When Nb-doped Σ3 (112)[1-10] symmetric tilt grain boundary of fcc Rh (solute on the Rh site 1.4 Å away from the interface plane, boundary area of 0.71 nm² per solute atom) is calculated with r2SCAN meta-GGA (remark: this method missed its lab check), the segregation energy ΔE$_{seg}$ from a bulk Rh substitutional site (negative if bound) is 0.10 eV.